First-principles data

According to r2SCAN meta-GGA, Ir2PdSi2 (100) (space group P4/mbm) (14.0 Å slab) has a density of states within about 0.2 eV of the Fermi energy of 0.398 states/eV per atom.
At the r2SCAN+SOC level, the (001) surface of YCu4P2 (space group P42/mnm) (9.4 Å film) shows a density of states within about 0.2 eV of the Fermi energy of 0.337 states/eV per atom.
At the HSE06 hybrid DFT level, a (110) surface slab of Al2NiPt (around 8 Å in thickness) (remark: doubtful) shows a density of states within about 0.2 eV of the Fermi energy of 0.306 states/eV per atom.
According to HSE06 hybrid DFT, CuMg2Sc2 (space group I4/mmm) has a density of states within about 0.2 eV of the Fermi energy of 0.402 states/eV per atom.
According to HSE06 hybrid DFT, AgRhTi4 (110) (space group P4/mmm) (4.2 Å slab) has a density of states within about 0.2 eV of the Fermi energy of 0.983 states/eV per atom.
At the HSE06 hybrid DFT level, AlCu2Mn Heusler alloy (110) (6.2 Å slab) shows a density of states within about 0.2 eV of the Fermi energy of 0.346 states/eV per atom and a largest single-site spin moment (m_max) of 4.315 μ_B.
At the HSE06 hybrid DFT level, Nb6Ta (100) (space group I4/mmm) (8.2 Å slab) shows a density of states within about 0.2 eV of the Fermi energy of 0.680 states/eV per atom.
According to r2SCAN meta-GGA, CoRhTiZn (110) (space group F-43m) (6.2 Å slab) has a density of states within about 0.2 eV of the Fermi energy of 0.664 states/eV per atom.
At the GGA-PBEsol level, AlRhRuSi (110) (space group F-43m) (10.4 Å slab) shows a density of states within about 0.2 eV of the Fermi energy of 0.366 states/eV per atom.
At the GGA-PBEsol level, AsNdORu (100) (space group P4/nmm) (4.0 Å slab) shows a density of states within about 0.2 eV of the Fermi energy of 1.514 states/eV per atom, a near-EF spin polarization of 76.58 % and a largest single-site spin moment (m_max) of 2.868 μ_B.
According to OFR2, NbTa4W (space group P4/mmm) has a density of states within about 0.2 eV of the Fermi energy of 1.147 states/eV per atom.
At the GGA-PBEsol level, the (110) surface of AuAgSb (space group F-43m) (9.1 Å film) (remark: doubtful) shows a density of states within about 0.2 eV of the Fermi energy of 0.388 states/eV per atom.
According to GGA-PBEsol, AuScY2 (100) (space group Imm2) (7.1 Å slab) has a density of states within about 0.2 eV of the Fermi energy of 1.086 states/eV per atom.
At the HSE06 hybrid DFT level, Pd2Sn3 (0001) (space group P6_3/mmc) (13.0 Å slab) (remark: doubtful) shows a density of states within about 0.2 eV of the Fermi energy of 0.371 states/eV per atom.
According to GGA-PBEsol, Ca3Si4Zn2 (010) (space group C2/m) (4.1 Å slab) has a density of states within about 0.2 eV of the Fermi energy of 0.714 states/eV per atom.
At the GGA-PBEsol level, NiSbTe (110) (space group P2_13) (8.9 Å slab) shows a density of states within about 0.2 eV of the Fermi energy of 0.467 states/eV per atom.